Computed values

crystal & case & method & remark & molecular adsorption energy (negative if bound) [eV] \\
\hline
hydroxylated monoclinic ZrO2 (-111) surface with a bridging OH density of 4.5 nm⁻² & bis(ethylcyclopentadienyl)ruthenium adsorbed on a full inhibitor layer of butylphosphonic acid (bound by BuPO3H2 + OH* → PC4H10O3* + H2O; 4.5 per nm²), less one molecule per cell,, supercell area of 1.33 nm² & optB88-vdW//r2SCAN+rVV10 & not checked against measurements; the reference layer relaxed to a lower form & -1.29 \\
amorphous Si3N4 with 4.3×10¹⁴ cm⁻² NH2 and 4.3×10¹⁴ cm⁻² NH & (1,3-cyclohexadiene)(p-cymene)ruthenium adsorbed on a full inhibitor layer of acetic acid (bound by AcOH + NH2* → C2H3O2* + NH3; 4.3 per nm²), less one molecule per cell,, supercell area of 1.16 nm² & ωB97M-V//r2SCAN+rVV10 & not checked against measurements; one patch of a glass that a learned potential made; the slab has a lower form & -1.27 \\
amorphous Al2O3 with 7.2 OH/nm² & MoCl5 adsorbed on a full inhibitor layer of ethanol (bound by EtOH + OH* → C2H5O* + H2O; 5.4 per nm²), less one molecule per cell,, supercell area of 1.11 nm² & r2SCAN+rVV10 & not checked against measurements; one patch of a glass that a learned potential made; the slab has a lower form & -0.94 \\
bare Mo(110) & bis(ethylbenzene)molybdenum adsorbed on a full inhibitor layer of trimethoxy(propyl)silane (bound by Si(nPr)(OMe)3 → SiC5H13O2* + CH2O* + ½ H2; 2.0 per nm²), 1.54 nm² cell & r2SCAN+rVV10 & not checked against measurements & -0.85 \\
methylated a-SiO2 slab modeling SiOCH, bearing 2.8 Si-CH3 groups and 1.4 OH groups per nm² & (diisopropylamino)silane adsorbed, supercell area of 1.45 nm² & HSE06-D3(BJ)//r2SCAN+rVV10 & not checked against measurements; one patch of a glass that a learned potential made; the slab may have a lower form & -0.80 \\
clean Ru(0001) surface & tetrakis(tert-butoxo)hafnium adsorbed on a full inhibitor layer of acetylacetone (enol) (bound by Hacac → C5H7O2* + ½ H2; 2.5 per nm²), less one molecule per cell,, supercell area of 1.57 nm² & rev-vdW-DF2//r2SCAN+rVV10 & not checked against measurements & -1.05 \\
clean W(110) surface & Mo(CO)6 adsorbed on a full inhibitor layer of thiophene (bound by thiophene → C4H4S*; 2.7 per nm²), less one molecule per cell,, supercell area of 1.48 nm² & rev-vdW-DF2//r2SCAN+rVV10 & not checked against measurements & -0.46 \\
clean Cu(111) surface & HCOOH adsorbed, supercell area of 0.88 nm² & r2SCAN+rVV10 & - & -0.60 \\
amorphous HfO2 with 6.7 OH/nm² & H2 adsorbed on a full inhibitor layer of butylphosphonic acid (bound by BuPO3H2 + OH* → PC4H10O3* + H2O; 3.3 per nm²), supercell area of 1.19 nm² & r2SCAN+rVV10 & this method missed its lab check on layers' densities and losses; one patch of a glass that a learned potential made & -0.02 \\
bare TiN(100) surface & (1-ethyl-1,4-cyclohexadiene)(ethylbenzene)ruthenium adsorbed on a full inhibitor layer of butanal (bound by butanal → C4H7O* + ½ H2; 5.6 per nm²), supercell area of 1.78 nm² & rev-vdW-DF2//r2SCAN+rVV10 & not checked against measurements; its electronic state is in doubt & -0.55 \\